Q: What does r2SCAN+rVV10 give for a sheet of BiSb3Se4Te2 (Cm) (3 layers) (remark: doubtful)?
A: The electron affinity χ is 4.76 eV.

Task: estimate the DFT (PBEsol) result for a (010) slab of Al2GaP2As (Imm2, No. 44) (5.9 Å film).
Answer: electron affinity χ 5.18 eV

Task: estimate the HISS result for a (100) slab of SrCaGe (strontium calcium germanide) (P4/nmm, No. 129) (12.2 Å film).
Answer: electron affinity χ 2.56 eV

Q: What does HISS give for a (010) slab of Ag2HgSnS3Te (Cm, No. 8) (12.3 Å film)?
A: The electron affinity χ is 4.76 eV.

Task: estimate the DFT-LDA result for a neutral Pb-on-Cd antisite (Pb_Cd) in a sheet of Pb3CdSSe3 (32-atom cell) (remark: doubtful).
Answer: electron affinity χ 3.79 eV

Task: estimate the rev-vdW-DF2 result for a free-standing 2D crystal of Ge2AlTaO6 (R3, No. 146) (1 layer).
Answer: electron affinity χ 3.11 eV

Q: What does GAM give for the (101) surface of Zr2N2O (I4/mmm) (7.5 Å film)?
A: The electron affinity χ is 2.62 eV.

Task: estimate the vdW-DF-cx result for a (110) slab of SrHN (Pnma, No. 62) (10.4 Å film).
Answer: electron affinity χ 1.93 eV

Task: estimate the DFT (PBEsol) result for the (010) surface of BaSnS3 (Pnma) (5.9 Å film).
Answer: electron affinity χ 3.85 eV

Q: What does vdW-DF3-opt1 give for a (100)-oriented slab of CsAgBr2 (cesium silver bromide) (about 10 Å thick, with Li for the outermost Ag)?
A: The electron affinity χ is 2.70 eV.

Q: What does r2SCAN meta-GGA give for a (100) slab of BaMgBiH (barium magnesium bismuth hydride) (P4/nmm, No. 129) (4.7 Å film)?
A: The electron affinity χ is 1.68 eV.

Q: What does r2SCAN meta-GGA give for a neutral Se-on-Te antisite (Se_Te) (site 1 of 3) in a sheet of InGa5Te3Se3 (36-atom cell)?
A: The electron affinity χ is 3.56 eV.